Computed values

ordered W₀.₅Mo₀.₅Si₂ (#12), (100)-oriented surface, thickness t = 4.1 Å / DFT-PBE / nearest-neighbor distance averaged over all atoms 2.523 Å / distance between the top and bottom atomic planes of the slab 2.324 Å / minimum atomic pair distance r_min 2.493 Å